We ran ωB97M-V//ωB97X-D3(BJ) on the gas-phase dissociation GeMe2(OMe)⁻ → GeMe(OMe)⁻ + CH3 (remark: not checked against measurements) and found that its ΔE of dissociation at 0 K is 2.72 eV.
We ran a collision-limit estimate on ωB97M-V//PBE0-D3(BJ) on the gas-phase reaction Pt(triaz)2 → Pt(triaz) + triaz (triaz: 1,3-diisopropyltriazenido) (remark: not checked against measurements) and found that its log10 of an upper bound on the high-pressure rate constant in s⁻¹ at 200 °C is -25.9, its log10 of an upper bound on the high-pressure rate constant in s⁻¹ at 300 °C is -17.4 and its log10 of an upper bound on the high-pressure rate constant in s⁻¹ at 400 °C is -11.5.
When the reaction B (second layer) + Ge (top layer) → B (top layer) + Ge (second layer) (direct exchange between the top two layers; the two bonded atoms swap places directly, with no adatom or vacancy to help) on 2×1-reconstructed clean Ge(001) (2.56 nm² surface cell) is calculated with transition-state theory on RPBE//r2SCAN+rVV10 (remark: not checked against measurements; a bare dimer is flat rather than buckled in some state), the common logarithm of the reaction rate constant over the barrier (s⁻¹) at T = 300 °C is -2.5, the common logarithm of the reaction rate constant over the barrier (s⁻¹) at T = 400 °C is -0.1 and the common logarithm of the reaction rate constant over the barrier (s⁻¹) at T = 500 °C is 1.7.
We ran binary-encounter-Bethe (BEB) theory on Hartree-Fock orbitals with an ωB97M-V threshold on gaseous GaF3(NHMe2) (name: (dimethylamine)trifluorogallium) (remark: not checked against measurements) and found that its Maxwellian EII rate coefficient at kT_e = 2 eV is 4.5e-17 m³/s, its Maxwellian EII rate coefficient at kT_e = 3 eV is 6.5e-16 m³/s, its Maxwellian EII rate coefficient at kT_e = 5 eV is 6.9e-15 m³/s and its Maxwellian EII rate coefficient at kT_e = 10 eV is 5.3e-14 m³/s.
When SrIr2B2 (space group Fddd) (r2SCAN structure, axes a < b < c) is calculated with PBEsol, the average carrier speed at the Fermi level is 4.51 ×10⁵ m/s.
We ran HSE06 (partly with r2SCAN force constants) + T-matrix on N in an interstitial position (Nᵢ) in diamond cubic silicon (uncharged, spin magnetic moment 1 μ_B) (remark: not checked against measurements; leaves out scattering by the defect's spin or reorientation; from a small supercell, whose images affect the defect strongly) and found that its ν_res for phonon scattering is 3.3 THz.
When a freestanding (001)-oriented monoclinic ZrO₂ (P21/c) thin film with a thickness of 6 cation layers (before adsorption) is calculated with r2SCAN+rVV10 (remark: the same calculation in HSE06 missed its lab check; the k-mesh can miss a band edge), the IP (bulk VBM, average of both sides) is 7.62 eV.
We ran harmonic transition-state theory on rev-vdW-DF2 on the surface reaction N₂(ads) → 2 N(ads) on Si-terminated MoSi₂(112) (tetragonal phase) (remark: this method missed its lab check on barriers; the surface itself rearranges) and found that its base-10 logarithm of the forward reaction rate constant in s⁻¹ at 200 °C is -1.3, its base-10 logarithm of the forward reaction rate constant in s⁻¹ at 300 °C is 0.5, its base-10 logarithm of the forward reaction rate constant in s⁻¹ at 400 °C is 1.8, its log10 k_b (s⁻¹ per site, unit coverages) at 300 °C is -11.2 and its log10 of the probability of reaction per surface impingement from the gas at 300 °C is -11.7.
We ran HSE06-D3(BJ)//r2SCAN+rVV10 on an inhibitor layer of hexamethyldisilazane (bound by SiMe3(NHSiMe3) + H* → SiC3H9* + SiC3H11N) on amorphous SiO2 with 4.1 OH per nm² (1.45 nm² cell) (remark: r2SCAN+rVV10 missed its lab check on layers' densities and losses; one patch of a glass that a learned potential made; the slab has a lower form) and found that its ΔE per molecule added, θ = 0 → 0.7 nm⁻² is -0.91 eV, its ΔE per molecule added, θ = 0.7 → 1.4 nm⁻² is -0.89 eV, its ΔE per molecule added, θ = 1.4 → 2.1 nm⁻² is -0.67 eV, its ΔE per molecule added, θ = 2.1 → 2.8 nm⁻² is -0.51 eV and its ΔE per molecule added, θ = 2.8 → 3.4 nm⁻² is -0.18 eV.
When an O atom (bonded to 4 In at 2.11 to 2.28 Å) in amorphous In₂O₃ (defect-free quenched configuration #2) is calculated with r2SCAN (remark: such values missed their lab check; a learned potential made the glass), the NQCC C_Q for ¹⁷O is 1.87 MHz and the EFG asymmetry parameter η is 0.74.
We ran RPBE//r2SCAN+rVV10 on the reaction Si2H6(g) → SiH3* + SiH3* (dissociative adsorption) at the two atoms of one dimer (bare Si and bare Si) on otherwise H-covered Si(001)-2×1, with one Ga atom just under the site (2.36 nm² cell) (remark: not checked against measurements) and found that its precursor-state adsorption energy before reaction (negative = bound) is 0.31 eV and its reaction energy relative to the separated reactants is -1.31 eV.
We ran harmonic transition-state theory on optB88-vdW//rev-vdW-DF2 on CCHCHC(C)CC* → CCHCHC(C)C* + C* on Ir(211) (remark: the same calculation in rev-vdW-DF2 missed its lab check on barriers) and found that its base-10 logarithm of the forward reaction rate constant in s⁻¹ at 200 °C is -6.9, its base-10 logarithm of the forward reaction rate constant in s⁻¹ at 300 °C is -3.4, its base-10 logarithm of the forward reaction rate constant in s⁻¹ at 400 °C is -1.0 and its log10 k_b (s⁻¹ per site, unit coverages) at 300 °C is -4.8.